| Formula | Symmetry | Case | Method | Result | expt. |
|---|---|---|---|---|---|
| tetragonal Ge1 Se1 U1 | I4/mmm, #139 | ε_[001] = +1.5%, uniaxial | LDA (VWN) | density of electronic states g(E) within roughly 0.2 eV on either side of the Fermi level 1.829 states/eV per atom; spin polarization near the Fermi level 71.72 %; maximum local spin moment 1.661 Bohr magnetons | unstrained Ge1 Se1 U1 (UGeTe type, I4/mmm): ordered moment 0.3 μB (for U) |
| triclinic C4H24Cl2N8NiO8Te4 | P-1, #2 | - | rVV10 | bulk modulus 17 GPa | - |
| SiBi4Te7 | P-3m1 | -1.5% biaxial strain in the (0001) plane | r²SCAN+rVV10 | ε⊥ (normal to the (0001) plane) 1.601 % | - |
| NbNi7 | Fm-3m | - | r²SCAN | density of electronic states g(E) within roughly 0.2 eV on either side of the Fermi level 0.883 states/eV per atom; spin polarization near the Fermi level -74.51 %; maximum local spin moment 0.974 Bohr magnetons | - |